First-principles data

[BLYP] NaIBr2 (P63/mmc), Se substituting for Br, 1 in 16: total spin moment ms of the cell = 1.001 Bohr magnetons, largest on-site spin moment = 0.269 Bohr magnetons
[TASK] γ-Na2MoO4, vanadium incorporated on the molybdenum sublattice, 1 of 4 replaced: total spin moment ms of the cell = 1 Bohr magnetons, largest on-site spin moment = 0.257 Bohr magnetons
[DFT (r2SCAN)] Rh2O3(II)-type Fe2O3 (Pbcn), Sn substituting for Fe, 1 in 16: total spin moment ms of the cell = 66 Bohr magnetons, largest on-site spin moment = 4.036 Bohr magnetons
[hybrid DFT (HSE06)] Ba3Fe2O5Te (P4/mmm), neutral vacant iron site (VFe), 33-atom supercell (remark: not the ground state): total spin moment ms of the cell = 23.34 Bohr magnetons, largest on-site spin moment = 4.028 Bohr magnetons
[r2SCAN+D3(BJ)-ATM] La3NTe3 (C2/m), phosphorus incorporated on the tellurium sublattice (PTe) (next to 5 La and 1 Te), 8.33% P doping: total spin moment ms of the cell = 1 Bohr magnetons, largest on-site spin moment = 0.373 Bohr magnetons
[SCAN+rVV10] AgFeI4 (I-4), neutral Fe vacancy, 30-atom cell (remark: not the ground state): total spin moment ms of the cell = 19 Bohr magnetons, largest on-site spin moment = 3.656 Bohr magnetons
[hybrid DFT (HSE06)] La2Cu9Mn3P7 (P-6), arsenic incorporated on the phosphorus sublattice (AsP) (next to 3 Cu and 6 Mn), 1 of 14 replaced (remark: not the ground state): total spin moment ms of the cell = 29.53 Bohr magnetons, largest on-site spin moment = 4.361 Bohr magnetons
[r2SCAN+rVV10] zircon (ZrSiO4), lutetium incorporated on the zirconium sublattice (LuZr), 1 of 8 replaced (remark: doubtful): total spin moment ms of the cell = 0.217 Bohr magnetons, largest on-site spin moment = 0.011 Bohr magnetons
[WC] V2OF4 (P-1), titanium incorporated on the vanadium sublattice (Ti_V), 1 of 8 replaced: total spin moment ms of the cell = 15 Bohr magnetons, largest on-site spin moment = 2.506 Bohr magnetons
[hybrid DFT (HSE06)] AmOCl (P4/nmm), neutral interstitial lithium (Li_i), 24-atom supercell: total spin moment ms of the cell = 49 Bohr magnetons, largest on-site spin moment = 5.456 Bohr magnetons
[r2SCAN+D3(BJ)-ATM] double perovskite Cs2NaSbCl6 (Fm-3m), neutral interstitial lithium (Li_i), 30-atom supercell: total spin moment ms of the cell = 1 Bohr magnetons, largest on-site spin moment = 0.353 Bohr magnetons
[r2SCAN-L] wurtzite AlN, iridium incorporated on the aluminum sublattice (IrAl), 1 of 24 replaced: total spin moment ms of the cell = 2 Bohr magnetons
[DFT (PBEsol)] ZrVO4F (C2/m), neutral zirconium antisite on the vanadium site (Zr_V), 28-atom supercell: total spin moment ms of the cell = 1 Bohr magnetons, largest on-site spin moment = 0.294 Bohr magnetons
[DFT (r2SCAN)] CdI2, silver incorporated on the cadmium sublattice (AgCd) in a sheet, 1 of 16 replaced: total spin moment ms of the cell = 1 Bohr magnetons, largest on-site spin moment = 0.174 Bohr magnetons
[DFT (r2SCAN)] Cs2SnCl4Br2 (I4/mmm), neutral cesium interstitial (Cs_i), 36-atom supercell (remark: doubtful: the moment doesn't fit the electron count, so bands are partly filled on this k-mesh): total spin moment ms of the cell = 0.750 Bohr magnetons, largest on-site spin moment = 0.101 Bohr magnetons
[DFT (PBEsol)] SrPdBi2O6 (R3), Cu substituting for Pd, 1 in 4: total spin moment ms of the cell = 3 Bohr magnetons, largest on-site spin moment = 0.846 Bohr magnetons
[DFT (PBEsol)] ZnSe (R3m), neutral vacant zinc site (VZn) (site 2 of 4), 32-atom supercell (remark: doubtful): total spin moment ms of the cell = 0.138 Bohr magnetons, largest on-site spin moment = 0.017 Bohr magnetons
[DFT (PBEsol)] FePt2Ni (P4mm), manganese incorporated on the iron sublattice (MnFe), 1 of 8 replaced (remark: doubtful): total spin moment ms of the cell = 31.09 Bohr magnetons
[DFT (PBEsol)] Mg2SiO4 (Cmc2_1), chromium incorporated on the magnesium sublattice (CrMg) (4-fold site), 1 of 12 replaced: total spin moment ms of the cell = 4 Bohr magnetons, largest on-site spin moment = 3.108 Bohr magnetons
[DFT (PBEsol)] SrHOI (P6_3mc), sulfur incorporated on the iodine sublattice (SI), 1 of 8 replaced (remark: doubtful: the moment doesn't fit the electron count, so bands are partly filled on this k-mesh): total spin moment ms of the cell = 0.898 Bohr magnetons, largest on-site spin moment = 0.616 Bohr magnetons
[DFT (r2SCAN)] Rb2OsF2Br4 (C2/m), tantalum incorporated on the osmium sublattice (TaOs), 1 of 4 replaced: total spin moment ms of the cell = 6.991 Bohr magnetons, largest on-site spin moment = 1.146 Bohr magnetons
[DFT (r2SCAN)] Ca2Ni2OF11 (P1), dopants on mutually distant sites: total spin moment ms of the cell = 2 Bohr magnetons, largest on-site spin moment = 0.856 Bohr magnetons, defect pairing energy (negative when pairing is favourable) = -0.001 eV
[LDA+U] MnAs2F12, neutral vacant fluorine site (VF) (site 2 of 6) in a sheet, 45-atom supercell: total spin moment ms of the cell = 14 Bohr magnetons, largest on-site spin moment = 4.547 Bohr magnetons
[hybrid DFT (HSE06)] Rb2PdH4 (I4/mmm), Ba substituting for Rb, 1 in 8 (remark: doubtful): total spin moment ms of the cell = 0.250 Bohr magnetons, largest on-site spin moment = 0.012 Bohr magnetons